Within DFT (r2SCAN), a neutral C vacancy in Nb3C2 (Fddd) (C-rich) is found to have an energy of formation of 2.07 eV.